First-principles data

Hf₂ZrNbN₄ in I-4m2, (100) facet, 6.7-Å-thick slab by DFT-PBEsol → E_surf 1.7 J m-2